Calculated properties

binary-encounter-Bethe (BEB) theory on G0W0 levels//ωB97X-D3(BJ) run on gaseous Ru(N2), name: (dinitrogen)ruthenium (remark: not checked against measurements) finished: total electron-impact ionization cross section at 8 eV = 0.378 Å², total electron-impact ionization cross section at 10 eV = 1.70 Å², total electron-impact ionization cross section at 12 eV = 2.93 Å², total electron-impact ionization cross section at 15 eV = 4.42 Å², total electron-impact ionization cross section at 20 eV = 6.72 Å², total electron-impact ionization cross section at 30 eV = 9.58 Å²
binary-encounter-Bethe (BEB) theory on G0W0 levels//ωB97X-D3(BJ) run on gaseous ZnEt(NiPr2), name: (diisopropylamido)(ethyl)zinc (remark: not checked against measurements) finished: total electron-impact ionization cross section at 8 eV = 0.0905 Å², total electron-impact ionization cross section at 10 eV = 0.569 Å², total electron-impact ionization cross section at 12 eV = 1.34 Å², total electron-impact ionization cross section at 15 eV = 4.24 Å², total electron-impact ionization cross section at 20 eV = 10.5 Å², total electron-impact ionization cross section at 30 eV = 19.6 Å²
binary-encounter-Bethe (BEB) theory on G0W0 levels//ωB97X-D3(BJ) run on gaseous Ti(OtBu)2, name: bis(tert-butoxo)titanium (remark: not checked against measurements) finished: total electron-impact ionization cross section at 8 eV = 0.244 Å², total electron-impact ionization cross section at 10 eV = 0.656 Å², total electron-impact ionization cross section at 12 eV = 1.69 Å², total electron-impact ionization cross section at 15 eV = 4.73 Å², total electron-impact ionization cross section at 20 eV = 11.7 Å², total electron-impact ionization cross section at 30 eV = 21.6 Å²
binary-encounter-Bethe (BEB) theory on G0W0 levels//ωB97X-D3(BJ) run on gaseous As(NH2), name: amidoarsenic (remark: not checked against measurements; a ground state's spin is unsure) finished: total electron-impact ionization cross section at 8 eV = 0.0189 Å², total electron-impact ionization cross section at 10 eV = 0.446 Å², total electron-impact ionization cross section at 12 eV = 1.08 Å², total electron-impact ionization cross section at 15 eV = 2.17 Å², total electron-impact ionization cross section at 20 eV = 3.73 Å², total electron-impact ionization cross section at 30 eV = 5.77 Å²
binary-encounter-Bethe (BEB) theory on G0W0 levels//ωB97X-D3(BJ) run on gaseous TeH(tBu), name: (tert-butyl)hydridotellurium (remark: not checked against measurements) finished: total electron-impact ionization cross section at 8 eV = 0.0150 Å², total electron-impact ionization cross section at 10 eV = 0.779 Å², total electron-impact ionization cross section at 12 eV = 1.80 Å², total electron-impact ionization cross section at 15 eV = 4.01 Å², total electron-impact ionization cross section at 20 eV = 8.17 Å², total electron-impact ionization cross section at 30 eV = 13.7 Å²
binary-encounter-Bethe (BEB) theory on Hartree-Fock orbitals with an ωB97M-V threshold run on gaseous Pt(acac), name: (acetylacetonato)platinum (remark: not checked against measurements) finished: total electron-impact ionization cross section at 8 eV = 0.0382 Å², total electron-impact ionization cross section at 10 eV = 0.398 Å²
binary-encounter-Bethe (BEB) theory on G0W0 levels//ωB97X-D3(BJ) run on gaseous GeH2(NH3), name: amminedihydridogermanium (remark: not checked against measurements) finished: total electron-impact ionization cross section at 8 eV = 0.0270 Å², total electron-impact ionization cross section at 10 eV = 0.801 Å², total electron-impact ionization cross section at 12 eV = 1.77 Å², total electron-impact ionization cross section at 15 eV = 3.21 Å², total electron-impact ionization cross section at 20 eV = 5.12 Å², total electron-impact ionization cross section at 30 eV = 7.49 Å²
binary-encounter-Bethe (BEB) theory on G0W0 levels//ωB97X-D3(BJ) run on gaseous HfF(NMe2), name: (dimethylamido)fluorohafnium (remark: not checked against measurements) finished: total electron-impact ionization cross section at 8 eV = 0.694 Å², total electron-impact ionization cross section at 10 eV = 1.74 Å², total electron-impact ionization cross section at 12 eV = 2.78 Å², total electron-impact ionization cross section at 15 eV = 4.29 Å², total electron-impact ionization cross section at 20 eV = 7.33 Å², total electron-impact ionization cross section at 30 eV = 11.4 Å²
binary-encounter-Bethe (BEB) theory on Hartree-Fock orbitals with an ωB97M-V threshold run on gaseous PtHMe(cod), name: (1,5-cyclooctadiene)hydrido(methyl)platinum (remark: not checked against measurements) finished: total electron-impact ionization cross section at 8 eV = 0.0137 Å², total electron-impact ionization cross section at 10 eV = 0.503 Å², total electron-impact ionization cross section at 12 eV = 1.62 Å², total electron-impact ionization cross section at 15 eV = 4.35 Å², total electron-impact ionization cross section at 20 eV = 10.3 Å², total electron-impact ionization cross section at 30 eV = 19.2 Å²
binary-encounter-Bethe (BEB) theory on G0W0 levels//ωB97X-D3(BJ) run on gaseous BiS, name: bismuth monosulfide (remark: not checked against measurements) finished: total electron-impact ionization cross section at 8 eV = 0.124 Å², total electron-impact ionization cross section at 10 eV = 0.662 Å², total electron-impact ionization cross section at 12 eV = 2.06 Å², total electron-impact ionization cross section at 15 eV = 4.02 Å², total electron-impact ionization cross section at 20 eV = 6.35 Å², total electron-impact ionization cross section at 30 eV = 8.88 Å²
binary-encounter-Bethe (BEB) theory on G0W0 levels//ωB97X-D3(BJ) run on gaseous SnH3(NiPr2), name: (diisopropylamido)trihydridotin (remark: not checked against measurements) finished: total electron-impact ionization cross section at 8 eV = 0.0161 Å², total electron-impact ionization cross section at 10 eV = 0.393 Å², total electron-impact ionization cross section at 12 eV = 1.01 Å², total electron-impact ionization cross section at 15 eV = 3.81 Å², total electron-impact ionization cross section at 20 eV = 9.81 Å², total electron-impact ionization cross section at 30 eV = 18.2 Å²
binary-encounter-Bethe (BEB) theory on Hartree-Fock orbitals with an ωB97M-V threshold run on gaseous CoCp(CO)(SMe2), name: carbonyl(cyclopentadienyl)(dimethyl sulfide)cobalt (remark: not checked against measurements; its ionization threshold is unsure; a ground state's spin is unsure) finished: total electron-impact ionization cross section at 8 eV = 0.462 Å², total electron-impact ionization cross section at 10 eV = 1.13 Å², total electron-impact ionization cross section at 12 eV = 2.09 Å², total electron-impact ionization cross section at 15 eV = 3.87 Å², total electron-impact ionization cross section at 20 eV = 8.32 Å², total electron-impact ionization cross section at 30 eV = 15.9 Å²